| Compound | Space group | Case | Method | Formation energy [eV atom⁻¹] |
|---|---|---|---|---|
| Cu<sub>2</sub>Co<sub>3</sub>O<sub>4</sub> | P1 | - | r2SCAN+U | -0.95 |
| Mg<sub>4</sub>HfN<sub>4</sub> | R-3m | - | DFT (r2SCAN) | -1.05 |
| SeO | P3<sub>1</sub>21 | - | r2SCAN+rVV10 | -0.41 |
| TaPtTe<sub>3</sub> | C2/m | - | r2SCAN+rVV10 | -0.42 |
| V6Fe12Ga5Ge | Cmmm | - | DFT (r2SCAN) | -0.16 |
| GaMo3O6 | R3 | - | DFT (r2SCAN) | -1.84 |
| MnOs<sub>2</sub>O<sub>6</sub> | P-31m | - | r2SCAN+U | -1.38 |
| ErFeZn<sub>2</sub> | P-1 | - | DFT (r2SCAN) | -0.29 |
| NbMoMn<sub>3</sub>P<sub>5</sub> | Pmc2<sub>1</sub> | treated as non-magnetic | r2SCAN+rVV10 | -0.58 |
| Ga<sub>2</sub>ReN<sub>3</sub> | Cmc2<sub>1</sub> | - | DFT (r2SCAN) | -0.07 |
| In2MoO5 | P21/c | - | r2SCAN+U | -1.91 |
| Mg<sub>4</sub>In<sub>14</sub>Sb<sub>17</sub> | I-4m2 | - | r2SCAN+rVV10 | -0.23 |
| SnN<sub>2</sub>O<sub>6</sub> | P2<sub>1</sub> | - | r2SCAN+rVV10 | -0.76 |
| GaC<sub>3</sub>N<sub>5</sub> | P2<sub>1</sub>/c | - | r2SCAN+rVV10 | -0.08 |
| BaCaPd2O5 | P4/nbm | - | DFT (r2SCAN) | -1.68 |
| ZrTaN<sub>3</sub> | Cm | - | DFT (r2SCAN) | -1.48 |
| Ta3VMn8 | P3m1 | - | DFT (r2SCAN) | -0.03 |
| MoCoPt<sub>2</sub> | C2/m | - | DFT (r2SCAN) | -0.28 |
| Ba<sub>2</sub>Sr<sub>6</sub>Ti<sub>5</sub>Re<sub>3</sub>O<sub>24</sub> | P4/mmm | - | r2SCAN+U | -3.06 |
| HfTi<sub>2</sub>Mn<sub>2</sub>H<sub>2</sub> | I4/mmm | - | DFT (r2SCAN) | -0.23 |
| CuSiO | C2 | treated as non-magnetic | DFT (r2SCAN) | -1.47 |
| Rb<sub>2</sub>SbCl<sub>6</sub> | P4/mmm | - | HSEsol | -1.45 |
| Zn<sub>2</sub>MoO<sub>5</sub> | C2/c | - | DFT (r2SCAN) | -1.87 |
| PtV2Te3 | P3m1 | - | r2SCAN+rVV10 | -0.38 |
| Nb2MoO6 | P42/n | - | DFT (r2SCAN) | -2.57 |
| Cu2Ta2Se5 | R-3m | - | r2SCAN+rVV10 | -0.52 |
| Ba<sub>2</sub>Sr<sub>2</sub>BeO<sub>5</sub> | P-1 | - | DFT (r2SCAN) | -2.87 |
| Ni<sub>2</sub>Bi | Pmma | - | r2SCAN+rVV10 | 0.05 |
| Cu<sub>5</sub>InO<sub>4</sub> | P2<sub>1</sub>/c | - | DFT (r2SCAN) | -0.78 |
| V<sub>2</sub>TcCo<sub>3</sub>Si<sub>2</sub> | Pn-3m | - | DFT (r2SCAN) | -0.46 |
| TiCo<sub>6</sub>Ga | Fm-3m | - | DFT-PBEsol | -0.14 |
| SnNbO<sub>3</sub> | R3m | - | r2SCAN+rVV10 | -2.11 |